Calculated properties

A Ga atom (bonded to 4 O; 3.63 Å from the defect) at an O vacancy (charge 0; the missing O was bonded to 1 In, 1 Ga and 2 Zn; nearest metals In at 1.9 Å, Zn at 2.0 Å, Zn at 2.2 Å, Ga at 2.3 Å and Zn at 3.6 Å) in low-density a-InGaZnO4 model with ρ = 5.53 g·cm⁻³ was studied in DFT-r2SCAN (remark: such values missed their lab check; a learned potential made the glass), where its ⁷¹Ga NMR quadrupolar coupling parameter C_Q equals -26.3 MHz and its electric field gradient asymmetry parameter equals 0.43.